DFT results

crystal	symmetry	system	method	remark	ΔEf [eV atom⁻¹]	expt.
InAs	Cmcm	-	DFT (LDA)	doubtful: it includes the strain energy of another functional's geometry	-0.1	InAs (F-43m): formation enthalpy = -58.6 kJ/mol (298 K)
Ge₆SSe₂Te₃	C2/m	-	DFT-r2SCAN	-	-0.1	-
In2Ga2N2AsSb	C2	-	r2SCAN+rVV10	doubtful: it includes the strain energy of another functional's geometry	-0.1	-
Mo₂Ca₂NO₅	P4/mmm	-	DFT (LDA)	doubtful: it includes the strain energy of another functional's geometry	-2.5	-
spinel CdCr2Se4	Fd-3m	-	DFT-PBEsol	-	-0.5	-
SnPdU	P6₃/mmc	-	optB86b-vdW	-	-0.4	-
Au₆TiY	Pmm2	-	DFT (LDA)	doubtful: it includes the strain energy of another functional's geometry	-0.6	-
Y₃PS₂	C2/m	atomic ordering with C2/m symmetry	optB88-vdW	doubtful: it includes the strain energy of another functional's geometry	-2.2	-